compound & case & method & C 2p character of the vertically ionized orbital [%] & O 2p character of the vertically ionized orbital [%] & H 1s character of the vertically ionized orbital [%] & F 2p character of the vertically ionized orbital [%] & √⟨r²⟩ of the orbital emptied upon vertical ionization [angstrom] \\
\hline
gaseous NbF4(OtBu) & name: (tert-butoxo)tetrafluoroniobium & ωB97M-V//ωB97X-D3(BJ) & 42 & 37 & 8 & 6 & 1.8 \\